Relaxed structures from a DFT study of these cases:
- a Ga vacancy with added 3 H near the interface of Al2O3 on GaN(0001)
- a Ga vacancy near the interface of Al2O3 on GaN(0001)

They can include metastable forms and reference structures, such as a clean host or a free molecule. Learned potentials proposed many of the starting structures, and made any amorphous part.

A periodic cell (Al52Ga74H7N75O79, charge +3, net moment 1 μB), relaxed in HSE06:
287
Lattice="11.4785 0 0 -0.4415 11.47 0 -0.3313 -0.3754 23.6772" pbc="T T T"
N 0.84 10.073 0.045
N 8.778 2.45 0.122
N 2.557 4 0.093
N 7.902 5.484 0.053
N 0.375 1.688 0.198
N 10.994 4.782 0.151
N 4.79 6.264 0.17
N 7.022 8.547 0.174
N 6.585 0.176 0.267
N 1.73 7.064 0.267
N 10.09 7.83 0.288
N 3.986 9.375 0.252
N 9.197 10.889 0.254
Ga 5.205 1.486 0.707
Ga 2.194 2.191 0.72
Ga 7.389 3.732 0.695
Ga 10.51 3.005 0.79
Ga 4.344 4.473 0.758
Ga 1.265 5.249 0.823
Ga 9.612 6.004 0.823
Ga 6.594 6.748 0.788
Ga 3.527 7.575 0.835
Ga 2.608 10.632 0.782
Ga 10.999 11.343 0.789
Ga 8.344 0.731 0.87
Ga 0.381 8.344 0.851
Ga 8.737 9.087 0.894
Ga 5.746 9.834 0.882
N 5.206 1.465 2.685
N 2.132 2.221 2.684
N 10.52 2.994 2.734
N 7.413 3.748 2.684
N 4.326 4.511 2.715
N 6.551 6.809 2.743
N 2.559 10.645 2.729
N 10.973 11.393 2.736
N 8.315 0.711 2.791
N 1.248 5.29 2.758
N 9.631 6.044 2.766
N 3.457 7.586 2.77
N 0.373 8.355 2.781
N 8.751 9.114 2.818
N 5.681 9.878 2.803
Ga 5.654 3.242 3.342
Ga 6.531 0.215 3.385
Ga 3.45 0.962 3.358
Ga 0.371 1.719 3.361
Ga 8.743 2.507 3.378
Ga 2.567 4 3.363
Ga 10.959 4.775 3.388
Ga 7.857 5.521 3.365
Ga 4.78 6.294 3.36
Ga 1.692 7.072 3.407
Ga 10.081 7.83 3.408
Ga 6.984 8.588 3.422
Ga 3.891 9.381 3.381
Ga 0.811 10.137 3.412
Ga 9.201 10.907 3.409
N 6.516 0.229 5.333
N 3.421 0.977 5.319
N 0.344 1.737 5.323
N 8.734 2.51 5.335
N 5.637 3.267 5.301
N 2.539 4.026 5.32
N 10.938 4.795 5.339
N 7.848 5.556 5.317
N 4.757 6.33 5.312
N 3.861 9.405 5.333
N 1.659 7.095 5.361
N 10.066 7.858 5.368
N 6.966 8.631 5.369
N 0.781 10.152 5.366
N 9.181 10.925 5.363
Ga 5.182 1.495 5.95
Ga 7.397 3.779 5.945
Ga 4.309 4.544 5.923
Ga 6.524 6.831 5.939
Ga 3.438 7.613 5.941
Ga 11.385 -0.032 5.985
Ga 8.28 0.727 5.965
Ga 2.101 2.25 5.968
Ga 10.5 3.013 5.963
Ga 1.22 5.303 5.969
Ga 9.607 6.066 5.956
Ga 0.346 8.375 6.009
Ga 8.739 9.139 5.98
Ga 5.624 9.92 5.954
Ga 2.541 10.676 5.981
N 8.259 0.732 7.935
N 5.149 1.512 7.903
N 2.075 2.271 7.936
N 10.485 3.03 7.929
N 7.38 3.796 7.899
N 4.289 4.572 7.871
N 1.191 5.326 7.936
N 9.584 6.09 7.916
N 6.516 6.865 7.886
N 3.423 7.641 7.888
N 5.589 9.953 7.912
N -0.106 -0.014 7.957
N 0.334 8.402 8.013
N 8.73 9.161 7.955
N 2.504 10.696 7.954
Ga 8.707 2.526 8.518
Ga 5.601 3.295 8.497
Ga 2.542 4.059 8.525
Ga 7.815 5.581 8.525
Ga 4.744 6.357 8.479
Ga 1.686 7.106 8.539
Ga 10.04 7.852 8.548
Ga 6.917 8.669 8.466
Ga 3.829 9.419 8.539
Ga 6.471 0.268 8.558
Ga 3.4 1.01 8.574
Ga 0.318 1.766 8.588
Ga 10.889 4.823 8.552
Ga 0.757 10.198 8.605
Ga 9.169 10.961 8.555
N 5.574 3.318 10.436
N 4.756 6.384 10.407
N 6.855 8.728 10.404
N 6.42 0.323 10.537
N 3.364 1.037 10.547
N 8.693 2.541 10.465
N 2.556 4.077 10.489
N 10.84 4.857 10.541
N 7.759 5.579 10.492
N 1.801 7.022 10.485
N 9.859 7.837 10.55
N 3.767 9.451 10.512
N 9.196 10.982 10.548
N 0.286 1.806 10.582
O 0.791 10.494 10.575
H 1.028 7.655 10.795
Ga 7.325 3.779 11.027
Ga 1.187 5.305 11.03
Ga 6.47 6.913 11.038
Ga 8.573 9.244 10.971
Ga 8.214 0.781 11.136
Ga 2.071 2.337 11.142
Ga 10.415 3.056 11.116
Ga 4.328 4.633 11.058
Ga 3.488 7.64 11.121
Ga 5.553 9.992 11.059
Ga 5.078 1.622 11.196
N -0.468 8.146 11.226
Ga 2.544 10.75 11.198
Ga -0.155 0.082 11.308
Ga 9.447 5.994 11.27
H 10.812 8.327 12.215
H 8.299 0.676 12.678
O 6.562 7.343 12.819
O 8.767 9.043 12.831
O 7.251 3.386 12.853
O 4.704 4.788 12.915
O 0.977 5.173 12.863
O 3.854 7.506 12.93
O 5.369 9.963 12.907
O 4.621 2.04 12.999
O 1.773 2.614 12.961
O 10.334 3.045 13.059
O 9.028 6.147 13.112
O 2.577 10.884 13.15
O 0.026 0.122 13.445
H 8.941 9.796 13.409
Al 8.09 7.609 13.687
Al 5.57 3.357 13.752
Al 0.438 3.686 13.763
Al 5.306 8.299 13.828
Al 8.658 2.885 13.854
Al 3.992 6.049 13.95
O 0.285 7.958 13.973
Al 4.208 10.762 13.966
Al 0.846 6.373 14.141
Al 1.648 -0.227 14.257
Al 2.875 2.542 14.353
O 8.649 1.261 14.69
Al 10.24 0.406 14.825
O -0.376 5.238 14.915
Al 9.274 5.701 14.914
O 2.455 6.09 14.858
O 6.948 8.515 14.881
O 4.155 3.624 15.047
O 4.285 9.357 15.017
O 5.271 0.527 15.067
O 5.096 6.8 15.062
O 9.392 7.547 15.129
Al 10.777 8.829 15.1
O 9.442 10.148 15.115
O 6.667 2.878 15.173
O 8.963 3.971 15.159
O 2.382 1.042 15.295
O 1.358 3.271 15.272
Al 6.971 1.084 15.502
O 0.765 10.077 15.48
O 7.507 5.82 15.711
Al 7.97 9.51 15.941
Al 6.492 7.21 16.148
O 10.914 1.284 16.213
Al 7.49 4.074 16.303
O 7.083 10.934 16.331
Al 1.103 1.981 16.552
Al 2.441 6.391 16.602
Al 4.653 0.834 16.731
Al -0.209 4.957 16.687
Al 4.106 9.081 16.711
Al 4.406 3.924 16.778
O 2.586 8.161 16.833
O -0.523 8.568 16.892
Al 1.128 9.198 16.979
O 0.838 6.192 17.111
O 6.29 1.381 17.211
O 9.68 5.745 17.184
O 7.984 8.258 17.18
O 3.853 2.314 17.333
Al 9.584 7.524 17.336
O 6.008 4.386 17.421
O 5.349 7.964 17.367
O -0.002 3.379 17.455
O 3.351 5.175 17.491
O 3.988 10.704 17.485
Al 9.97 2.197 17.614
O 8.655 3.446 17.64
Al 7.326 0.218 17.931
O 8.898 0.862 18.197
O 1.593 1.332 18.178
O 1.588 9.793 18.576
Al 9.088 4.814 18.69
Al 3.344 2.295 19.067
Al 5.142 7.637 19.102
O 9.975 7.56 19.102
O 5.994 10.815 19.183
Al 1.579 -0.074 19.29
O 2.145 3.649 19.339
Al 5.927 4.583 19.254
O 10.617 2.088 19.355
Al 0.336 3.393 19.406
O 10.747 4.912 19.427
Al 2.987 5.277 19.411
O 3.835 8.807 19.407
Al 4.184 10.637 19.41
O -0.582 10.909 19.419
O 4.718 5.981 19.471
O 1.752 6.639 19.534
O 8.669 10.135 19.453
Al 9.899 0.445 19.616
O 3.486 0.565 19.625
O 4.818 3.25 19.698
O 7.626 5.029 19.666
Al -0.097 6.63 19.847
Al 2.063 8.414 19.764
Al 10.217 9.256 19.752
O 6.574 8.071 19.942
Al 7.098 9.688 19.916
O 0.297 8.527 20.372
O 1.708 -0.307 21.179
O 9.284 0.632 21.333
O 6.774 2.106 21.325
O 0.555 3.561 21.311
O 3.098 5.087 21.314
O 4.112 10.627 21.351
O 3.432 2.268 21.542
O 5.861 4.756 21.514
O 10.804 6.258 21.548
Al 5.278 2.933 21.598
O 9.022 3.821 21.587
O 2.276 8.624 21.555
O 9.841 9.186 21.606
Al 3.271 0.448 21.718
Al 7.651 5.075 21.701
O 8.045 6.856 21.712
O 7.147 9.778 21.677
O 4.919 7.62 21.758
Al 8.372 2.121 21.923
Al 2.26 3.616 21.894
Al 6.693 8.037 21.922
Al 0.769 9.562 21.86
Al 10.653 4.479 21.963
Al 4.527 5.879 21.987
Al 3.855 9.026 22.101
Al 8.696 10.489 22.121
Al 9.644 7.459 22.15
H 6.281 -0.245 22.925
H 0.025 1.305 22.856
H 1.401 6.71 22.926
N 3.145 0.509 23.673
N 5.294 2.863 23.654

A periodic cell (Al52Ga74H7N75O79, charge +2), relaxed in HSE06:
287
Lattice="11.4785 0 0 -0.4415 11.47 0 -0.3313 -0.3754 23.6772" pbc="T T T"
N 7.905 5.483 0.05
N 0.843 10.073 0.041
N 8.781 2.45 0.12
N 2.559 4 0.089
N 10.997 4.782 0.142
N 0.378 1.688 0.193
N 4.793 6.263 0.167
N 7.025 8.545 0.17
N 3.99 9.375 0.248
N 9.2 10.888 0.247
N 6.588 0.176 0.261
N 1.733 7.064 0.261
N 10.094 7.83 0.281
Ga 5.208 1.486 0.706
Ga 2.197 2.192 0.719
Ga 7.392 3.733 0.696
Ga 10.514 3.007 0.788
Ga 4.346 4.473 0.759
Ga 1.267 5.248 0.821
Ga 9.616 6.003 0.821
Ga 6.596 6.747 0.788
Ga 3.53 7.575 0.833
Ga 0.384 8.343 0.848
Ga 2.612 10.632 0.781
Ga 11.001 11.343 0.787
Ga 8.348 0.73 0.868
Ga 8.741 9.086 0.891
Ga 5.75 9.834 0.879
N 5.209 1.468 2.681
N 2.135 2.225 2.679
N 10.522 2.998 2.73
N 7.415 3.751 2.683
N 4.327 4.514 2.712
N 6.553 6.81 2.741
N 2.563 10.648 2.724
N 10.975 11.396 2.731
N 8.317 0.714 2.786
N 1.249 5.292 2.753
N 9.633 6.045 2.76
N 3.459 7.587 2.764
N 0.375 8.357 2.773
N 8.753 9.115 2.811
N 5.685 9.88 2.797
Ga 5.656 3.246 3.346
Ga 6.533 0.216 3.385
Ga 3.452 0.967 3.358
Ga 0.373 1.723 3.36
Ga 8.746 2.51 3.379
Ga 2.568 4.004 3.367
Ga 10.961 4.779 3.394
Ga 7.861 5.525 3.372
Ga 4.781 6.297 3.365
Ga 1.693 7.075 3.408
Ga 10.084 7.832 3.409
Ga 6.987 8.59 3.424
Ga 3.895 9.38 3.381
Ga 0.813 10.138 3.412
Ga 9.202 10.908 3.408
N 6.517 0.233 5.327
N 3.425 0.987 5.312
N 0.346 1.745 5.316
N 8.735 2.516 5.331
N 5.639 3.274 5.3
N 2.538 4.033 5.319
N 10.937 4.802 5.34
N 7.852 5.563 5.32
N 4.755 6.334 5.311
N 3.866 9.406 5.325
N 1.659 7.1 5.351
N 10.069 7.861 5.36
N 6.968 8.633 5.364
N 0.785 10.156 5.357
N 9.18 10.928 5.356
Ga 4.308 4.55 5.933
Ga 6.521 6.835 5.947
Ga 11.386 -0.028 5.978
Ga 8.28 0.732 5.965
Ga 5.185 1.501 5.953
Ga 2.102 2.257 5.973
Ga 10.503 3.02 5.969
Ga 7.399 3.786 5.951
Ga 1.22 5.315 5.984
Ga 9.61 6.077 5.975
Ga 3.431 7.617 5.954
Ga 0.348 8.377 6.017
Ga 8.743 9.139 5.985
Ga 5.627 9.922 5.958
Ga 2.55 10.681 5.973
N -0.109 -0.009 7.938
N 8.257 0.74 7.927
N 5.157 1.522 7.902
N 2.075 2.276 7.936
N 10.485 3.035 7.928
N 7.382 3.805 7.9
N 4.286 4.577 7.875
N 1.186 5.338 7.935
N 9.588 6.107 7.932
N 6.509 6.867 7.887
N 3.412 7.649 7.888
N 8.731 9.161 7.946
N 5.595 9.959 7.909
N 2.525 10.707 7.931
N 0.333 8.416 7.996
Ga 8.709 2.532 8.522
Ga 5.601 3.306 8.506
Ga 2.532 4.073 8.54
Ga 7.817 5.593 8.537
Ga 4.73 6.368 8.494
Ga 6.919 8.67 8.473
Ga 3.833 9.418 8.543
Ga 9.165 10.962 8.541
Ga 6.472 0.271 8.565
Ga 3.405 1.018 8.573
Ga 0.316 1.764 8.593
Ga 10.894 4.83 8.568
Ga 1.673 7.122 8.62
Ga 10.056 7.872 8.595
Ga 0.775 10.207 8.569
N 5.58 3.328 10.445
N 4.746 6.391 10.415
N 6.86 8.723 10.403
N 6.421 0.323 10.545
N 3.386 1.052 10.542
N 8.692 2.542 10.464
N 2.542 4.07 10.496
N 10.846 4.832 10.546
N 7.764 5.587 10.497
N 1.729 7.066 10.508
N 3.784 9.446 10.508
O 0.867 10.562 10.481
N 9.175 10.979 10.519
N 0.277 1.767 10.582
N 9.869 7.824 10.58
Ga 7.335 3.792 11.031
Ga 1.189 5.367 11.023
Ga 6.459 6.914 11.035
H 0.358 8.157 10.997
Ga 8.604 9.219 10.951
Ga 8.223 0.777 11.129
Ga 2.059 2.327 11.124
Ga 10.425 3.04 11.111
Ga 4.312 4.641 11.052
Ga 3.401 7.627 11.113
Ga 5.563 9.978 11.058
Ga 5.085 1.633 11.197
Ga 9.477 6.032 11.238
Ga 2.58 10.757 11.176
Ga -0.148 -0.013 11.254
N 10.925 8.493 11.349
H 10.9 8.158 12.309
H 8.321 0.704 12.673
O 6.541 7.32 12.826
O 8.63 9.087 12.831
O 7.253 3.381 12.858
O 4.697 4.781 12.917
O 0.983 5.142 12.868
O 3.839 7.499 12.93
O 5.367 9.951 12.908
O 4.606 2.045 13.016
O 1.782 2.573 12.953
O 10.344 3.025 13.063
O 9.03 6.162 13.109
O 2.58 10.882 13.141
H 9.003 9.786 13.376
O 0.034 0.109 13.469
Al 0.462 3.645 13.74
Al 8.072 7.614 13.673
Al 8.672 2.873 13.844
Al 5.575 3.363 13.751
Al 5.29 8.285 13.816
Al 3.98 6.043 13.942
O 0.295 7.932 14.006
Al 4.205 10.748 13.959
Al 0.849 6.344 14.135
Al 2.914 2.511 14.32
Al 1.212 11.233 14.254
O 8.657 1.258 14.701
Al 10.252 0.396 14.821
O -0.381 5.245 14.929
Al 9.275 5.703 14.886
O 2.45 6.071 14.869
O 6.929 8.496 14.893
O 4.159 3.616 15.05
O 4.27 9.346 15.015
O 5.278 0.512 15.059
O 8.959 3.972 15.147
O 5.077 6.783 15.071
O 9.383 7.554 15.137
Al 10.784 8.822 15.11
O 9.456 10.139 15.125
O 6.662 2.871 15.18
O 2.409 1.026 15.297
O 1.368 3.25 15.259
Al 6.975 1.076 15.495
O 0.781 10.066 15.488
O 7.507 5.815 15.718
Al 7.974 9.493 15.926
Al 6.477 7.195 16.139
O 10.924 1.273 16.218
Al 7.496 4.068 16.294
O 7.089 10.921 16.322
Al 1.116 1.973 16.538
Al 2.437 6.373 16.607
Al 4.649 0.822 16.716
Al -0.218 4.956 16.688
Al 4.105 9.067 16.706
Al 4.412 3.916 16.773
O 2.589 8.143 16.847
O -0.513 8.554 16.903
Al 1.136 9.188 16.981
O 6.288 1.364 17.207
O 9.678 5.742 17.203
O 0.845 6.165 17.151
O 7.987 8.268 17.193
O 3.863 2.307 17.334
Al 9.578 7.521 17.335
O 6.012 4.378 17.423
O 5.349 7.956 17.369
O 0.001 3.375 17.452
O 3.359 5.165 17.498
O 3.989 10.693 17.482
Al 9.977 2.186 17.604
O 8.661 3.436 17.635
Al 7.331 0.202 17.918
O 8.899 0.854 18.194
O 1.603 1.331 18.176
O 1.597 9.79 18.578
Al 9.089 4.803 18.689
Al 3.347 2.288 19.061
Al 5.145 7.63 19.101
O 9.977 7.556 19.106
Al 5.93 4.575 19.249
O 6 10.802 19.177
Al 1.585 -0.077 19.285
O 10.62 2.08 19.35
O 2.149 3.642 19.342
Al 0.339 3.385 19.397
O 10.745 4.899 19.439
Al 2.992 5.269 19.409
O 3.841 8.801 19.414
Al 4.189 10.631 19.402
O -0.577 10.905 19.413
O 4.723 5.975 19.475
O 1.761 6.633 19.547
O 8.677 10.131 19.459
Al 9.902 0.44 19.612
O 3.492 0.56 19.624
O 4.821 3.245 19.7
O 7.627 5.019 19.669
Al 10.226 9.252 19.746
Al -0.092 6.622 19.837
Al 2.069 8.409 19.764
O 6.579 8.061 19.942
Al 7.105 9.677 19.908
O 0.303 8.525 20.367
O 1.71 -0.308 21.176
O 9.288 0.631 21.33
O 6.776 2.102 21.326
O 0.559 3.551 21.309
O 3.103 5.08 21.314
O 4.118 10.625 21.348
O 3.436 2.263 21.543
O 5.865 4.752 21.516
O 10.813 6.257 21.544
Al 5.28 2.93 21.599
O 9.025 3.817 21.585
O 2.279 8.625 21.556
O 9.852 9.185 21.604
Al 3.276 0.444 21.715
Al 7.655 5.071 21.7
O 8.051 6.852 21.709
O 7.152 9.772 21.67
O 4.923 7.617 21.757
Al 8.374 2.118 21.922
Al 2.264 3.611 21.892
Al 6.697 8.032 21.92
Al 0.77 9.561 21.857
Al 10.658 4.476 21.952
Al 4.53 5.875 21.985
Al 9.651 7.456 22.145
Al 3.859 9.024 22.098
Al 8.7 10.486 22.114
H 6.283 -0.244 22.92
H 0.028 1.307 22.852
H 1.404 6.709 22.92
N 3.148 0.508 23.67
N 5.297 2.863 23.652

A periodic cell (Al52Ga74H7N75O79, charge +1, net moment 1 μB), relaxed in HSE06:
287
Lattice="11.4785 0 0 -0.4415 11.47 0 -0.3313 -0.3754 23.6772" pbc="T T T"
N 7.857 5.497 0.041
N 0.79 10.086 0.034
N 8.74 2.456 0.114
N 2.524 4.01 0.069
N 10.95 4.785 0.127
N 6.957 8.555 0.15
N 6.536 0.174 0.229
N 0.334 1.688 0.19
N 4.741 6.268 0.163
N 3.898 9.365 0.183
N 1.679 7.065 0.256
N 10.04 7.833 0.299
N 9.151 10.887 0.285
Ga 5.157 1.484 0.668
Ga 2.155 2.199 0.693
Ga 7.355 3.738 0.672
Ga 4.307 4.473 0.745
Ga 2.54 10.63 0.736
Ga 8.297 0.732 0.848
Ga 10.474 3.009 0.769
Ga 1.222 5.245 0.797
Ga 9.573 6.003 0.803
Ga 6.55 6.751 0.766
Ga 3.476 7.575 0.817
Ga 0.338 8.359 0.834
Ga 5.664 9.831 0.818
Ga 10.964 11.339 0.793
Ga 8.678 9.084 0.885
N 5.186 1.45 2.658
N 2.112 2.211 2.664
N 10.502 2.978 2.719
N 7.396 3.735 2.672
N 4.307 4.497 2.707
N 1.228 5.27 2.74
N 6.529 6.793 2.726
N 2.54 10.631 2.702
N 10.955 11.382 2.736
N 8.288 0.699 2.774
N 9.611 6.021 2.752
N 3.437 7.569 2.754
N 0.354 8.337 2.77
N 8.722 9.095 2.807
N 5.649 9.862 2.755
Ga 3.432 0.947 3.329
Ga 0.355 1.707 3.349
Ga 5.639 3.224 3.324
Ga 6.508 0.192 3.357
Ga 8.727 2.491 3.363
Ga 2.55 3.983 3.351
Ga 10.942 4.755 3.377
Ga 7.839 5.505 3.352
Ga 4.764 6.278 3.35
Ga 1.673 7.05 3.387
Ga 10.058 7.808 3.384
Ga 6.954 8.574 3.396
Ga 3.871 9.365 3.357
Ga 0.796 10.12 3.393
Ga 9.179 10.891 3.386
N 6.521 0.191 5.309
N 3.427 0.953 5.29
N 0.352 1.708 5.309
N 8.744 2.479 5.322
N 5.643 3.237 5.288
N 2.543 3.993 5.311
N 10.945 4.756 5.332
N 7.851 5.525 5.306
N 4.764 6.297 5.307
N 1.669 7.051 5.341
N 10.066 7.814 5.341
N 6.969 8.595 5.34
N 3.874 9.367 5.309
N 0.789 10.116 5.342
N 9.187 10.89 5.334
Ga 8.292 0.69 5.947
Ga 5.191 1.459 5.932
Ga 7.408 3.746 5.937
Ga 4.314 4.509 5.921
Ga 6.535 6.803 5.941
Ga 3.443 7.579 5.931
Ga 5.64 9.88 5.944
Ga 2.558 10.645 5.945
Ga 11.39 -0.067 5.966
Ga 2.107 2.215 5.965
Ga 10.512 2.974 5.971
Ga 1.226 5.263 5.97
Ga 9.613 6.024 5.952
Ga 0.349 8.33 5.968
Ga 8.746 9.103 5.955
N -0.074 -0.071 7.923
N 8.304 0.678 7.904
N 5.184 1.464 7.881
N 2.1 2.223 7.934
N 10.524 2.969 7.939
N 7.415 3.75 7.888
N 4.307 4.527 7.873
N 1.215 5.269 7.944
N 9.613 6.021 7.908
N 6.55 6.825 7.891
N 3.442 7.594 7.886
N 0.355 8.33 7.948
N 8.771 9.103 7.91
N 5.643 9.893 7.896
N 2.556 10.654 7.894
Ga 6.521 0.216 8.533
Ga 8.739 2.464 8.518
Ga 5.636 3.248 8.483
Ga 7.845 5.531 8.543
Ga 4.778 6.314 8.476
Ga 1.69 7.06 8.512
Ga 10.061 7.793 8.533
Ga 6.985 8.629 8.501
Ga 3.875 9.385 8.517
Ga 0.809 10.126 8.529
Ga 3.433 0.959 8.56
Ga 0.354 1.687 8.616
Ga 2.564 4.002 8.553
Ga 10.915 4.761 8.582
Ga 9.204 10.89 8.56
N 5.629 3.27 10.408
N 4.802 6.336 10.407
N 7.002 8.683 10.441
N 6.503 0.265 10.483
N 3.415 0.977 10.52
N 8.738 2.466 10.455
N 2.588 4.014 10.531
N 7.805 5.524 10.511
N 1.87 6.908 10.479
N 9.962 7.708 10.491
N 3.871 9.415 10.47
N 0.872 10.183 10.484
N 9.24 10.889 10.518
N 0.351 1.651 10.621
N 10.881 4.753 10.575
H 0.714 9.244 10.834
H 10.869 7.931 10.888
Ga 7.381 3.714 11.041
Ga 5.657 9.948 11.05
Ga 8.292 0.688 11.149
Ga 5.169 1.541 11.144
Ga 10.464 2.925 11.13
Ga 4.386 4.568 11.058
Ga 1.194 5.218 11.125
Ga 6.539 6.884 11.067
Ga 3.563 7.64 11.093
Ga 8.768 9.136 11.103
Ga 2.123 2.237 11.209
Ga 2.603 10.687 11.199
Ga -0.067 -0.169 11.3
Ga 9.508 5.969 11.288
H 8.352 0.632 12.688
O 6.648 7.418 12.827
O 4.822 1.896 12.92
O 7.297 3.34 12.86
O 4.816 4.756 12.902
O 1.063 5.051 12.945
O 3.949 7.538 12.881
O 9.171 8.943 12.918
O 5.373 10.012 12.872
O 1.81 2.447 13.055
O 10.348 2.951 13.058
O 9.038 6.121 13.137
O -0.19 10.689 13.077
O 2.577 10.841 13.092
H 1.216 8.34 13.546
O 0.402 7.823 13.605
Al 5.592 3.266 13.74
Al 8.203 7.685 13.678
Al 0.437 3.55 13.795
Al 5.361 8.406 13.812
Al 8.686 2.865 13.872
Al 4.148 6.079 13.875
Al 4.192 10.885 13.921
Al 10.581 9.271 14.115
Al 0.877 6.218 14.322
Al 1.141 11.24 14.315
Al 2.793 2.444 14.558
O 8.603 1.302 14.746
O 2.62 6.108 14.742
O 11.056 5.023 14.803
Al 9.285 5.68 14.918
O 7.008 8.641 14.853
O 5.481 0.468 15.034
O 4.117 3.56 15.004
O 5.166 6.884 15.033
O 4.271 9.414 14.966
O 0.352 0.859 15.119
O 9.604 7.585 15.107
O 2.975 0.792 15.236
O 6.607 2.953 15.235
O 8.881 3.977 15.18
O 9.456 10.26 15.243
O 0.741 9.766 15.28
Al 10.104 0.534 15.377
O 1.325 3.176 15.377
Al 6.98 1.163 15.602
O 7.542 5.929 15.738
Al 7.969 9.653 15.961
Al 6.534 7.337 16.138
Al 7.421 4.19 16.312
O 0.797 6.42 16.362
Al 4.453 0.843 16.515
Al 2.529 6.482 16.462
Al 0.604 1.971 16.647
Al -0.163 4.976 16.585
O 7.237 11.094 16.56
Al 4.332 3.931 16.736
Al 4.072 9.157 16.658
O 10.296 1.466 16.843
O 2.572 8.207 16.834
Al 1.004 9.171 16.897
O 9.797 5.807 16.991
Al 9.611 7.582 17.007
O 7.98 8.286 17.094
O 6.117 1.423 17.219
O 3.787 2.359 17.321
O 5.32 8.043 17.345
O 5.899 4.493 17.388
O 3.216 5.196 17.428
O 10.819 8.818 17.433
O 0.018 3.55 17.548
O 3.945 10.744 17.455
O 8.501 3.816 17.781
Al 7.119 0.353 18.085
O 1.46 1.35 18.099
Al 9.523 2.439 18.058
O 1.556 9.858 18.49
Al 9.058 5.343 18.71
O 8.472 1.161 18.769
Al 3.343 2.333 19.036
O 9.681 7.215 19.008
Al 5.06 7.674 19.069
Al 10.259 9.271 19.11
Al 1.509 -0.022 19.214
Al 5.884 4.642 19.217
O 5.881 10.77 19.245
O 1.614 6.632 19.343
O 8.669 10.099 19.344
O -0.649 10.989 19.301
Al 0.298 3.45 19.409
O 2.132 3.659 19.376
Al 2.906 5.317 19.367
O 4.629 6.008 19.416
O 3.723 8.794 19.41
Al 4.061 10.637 19.36
O 10.544 2.178 19.513
O 10.693 4.948 19.477
O 3.378 0.602 19.602
Al 1.919 8.435 19.643
Al 9.847 0.472 19.684
O 4.821 3.27 19.695
O 7.529 5.201 19.711
Al -0.233 6.659 19.843
O 6.485 8.088 19.939
Al 7.101 9.678 19.869
O 0.1 8.488 20.086
O 1.566 -0.29 21.135
O 0.523 3.616 21.318
O 3.016 5.162 21.289
O 3.95 10.608 21.312
O 9.308 0.615 21.413
O 6.731 2.09 21.356
O 3.396 2.287 21.536
O 5.793 4.779 21.532
O 2.025 8.623 21.46
Al 5.245 2.942 21.582
O 8.953 3.853 21.589
O 10.77 6.316 21.573
O 7.234 9.751 21.634
Al 3.15 0.452 21.674
Al 7.594 5.128 21.662
O 8.011 6.917 21.73
O 4.818 7.643 21.739
O 10.017 9.255 21.744
Al 0.465 9.583 21.765
Al 8.344 2.128 21.906
Al 2.228 3.649 21.855
Al 10.595 4.514 21.924
Al 6.622 8.064 21.892
Al 4.462 5.899 21.979
Al 3.646 8.995 22.008
Al 8.755 10.467 22.146
Al 9.614 7.524 22.155
H -0.022 1.294 22.849
H 6.244 -0.23 22.887
H 1.344 6.719 22.916
N 3.089 0.515 23.645
N 5.256 2.868 23.651
